Calculated properties

Ga₃AlP₄ (P-4m2, No. 115) (under biaxial strain of +1.5% in the (001) plane) was studied in BEEF-vdW, where its strain energy E_s equals 3.413 meV/atom and its mean in-plane stress σ_∥ (positive = tensile) equals 1.845 GPa. Ir4PdAuZn6 (I4/mmm) (-1% uniaxial strain along [001]) was studied in PET-MAD-S 1.6 (machine-learned potential), where its strain energy E_s equals 0.592 meV/atom and its uniaxial tensile stress (negative in compression) equals -1.418 GPa. ZrRuTe (F-43m, No. 216) (uniaxial strain ∥ [111]: +2.4%) was studied in PET-OMat-S (machine-learned potential), where its strain energy E_s equals 7.014 meV/atom and its uniaxial tensile stress (negative in compression) equals 4.388 GPa. Within r2SCAN+rVV10, monoclinic WO₃ (P2₁/c, No. 14) (uniaxial strain ∥ [100]: -1%) is found to have a strain energy E_s of -2.340 meV/atom and a uniaxial tensile stress (negative in compression) of -0.405 GPa. CsNa₂Bi (Pmmn, No. 59) (uniaxial strain ∥ [010]: -1%) was studied in MACE-MPA-0 (machine-learned potential), where its strain energy E_s equals 0.126 meV/atom and its uniaxial tensile stress (negative in compression) equals -0.104 GPa. ZrSiC2 (P63mc) (-0.75% biaxial strain in the (0001) plane) was studied in DFT-r2SCAN, where its strain energy E_s equals 1.600 meV/atom and its mean in-plane stress σ_∥ (positive = tensile) equals -2.530 GPa. MgCdTeS (Pm) (+3.6% shear strain between [001] and [010]) was studied in PET-MAD-S 1.6 (machine-learned potential), where its strain energy E_s equals 1.168 meV/atom and its shear stress equals 0.376 GPa. Within SevenNet-0 (machine-learned potential), Sc₃Se₂S (Immm, No. 71) (uniaxial strain ∥ [001]: +1%) is found to have a strain energy E_s of 0.366 meV/atom and a uniaxial tensile stress (negative in compression) of 0.589 GPa. omega-Nb (P6/mmm) (+3% uniaxial strain along [1-100]) was studied in PET-OMAD-S (machine-learned potential), where its strain energy E_s equals 6.261 meV/atom and its uniaxial tensile stress (negative in compression) equals 3.675 GPa. Within PET-OMat-S (machine-learned potential), NbW (Fd-3m, No. 227) (-3% axial strain along [001] at fixed cross-section) is found to have a strain energy E_s of 17.35 meV/atom and a uniaxial tensile stress (negative in compression) of -11.30 GPa. Zr₄CN (Cmmm, No. 65) (under biaxial strain of +2% in the (010) plane) was studied in PET-OMAD-S (machine-learned potential), where its strain energy E_s equals 13.72 meV/atom and its mean in-plane stress σ_∥ (positive = tensile) equals 6.758 GPa. Within rigid-ion Morse (force field), TiGeO₄ (I-4m2, No. 119) (under biaxial strain of -1% in the (001) plane) is found to have a strain energy E_s of 2.337 meV/atom and a mean in-plane stress σ_∥ (positive = tensile) of -3.480 GPa.